r2SCAN+rVV10 predicts that SnReSSe3 [Pm] has an average first-shell bond length around the Re site of 2.418 Å.